{"compound": "fluorinated monoclinic HfO2(-111) with a surface F density of 18.3 × 10¹⁴ cm⁻²", "system": "Cl atom (bonded to Mo; one of 4 alike) of intact adsorbed MoOCl4, areal coverage of 0.76 per square nanometer", "method": "PBEsol ΔSCF on r²SCAN+rVV10 geometries", "remark": "its lab check passed, but had no case like this; the surface is metastable, as it has a lower form", "Cl 2p3/2 binding energy (referenced to the vacuum level of the adsorbate-free surface, calibrated to one measured line) [eV]": 204.60}